Calculated properties

rutile SnO2 [P42/mnm], Sb on Sn's site next to Zn on Sn's site, charge 0, spin 1/2, about Cs symmetry, nucleus: Sn with 6 O at 2.06 to 2.08 Å, 4.8 Å from the atom with the most spin, mean of 2 alike by PBEsol on HSE06 geometries (remark: the isotropic part lacks core polarization) → isotropic ¹¹⁹Sn hyperfine coupling constant A_iso 23.5 MHz, anisotropic ¹¹⁹Sn hyperfine coupling constant b (A∥ = a + 2b) -0.20 MHz